Simulation summary

formula, case, theory, remark, reaction energy of the conversion [eV]
bare anatase TiO2 (101) slab, "reaction Ti* + ZrCl4(g) → [1 Zr in Ti's place]* + TiCl4(g) at a top Ti atom (originally bonded to 5 O), lateral cell area of 1.55 nm²", HSE06-D3(BJ)//r2SCAN+rVV10, not checked against measurements, 0.16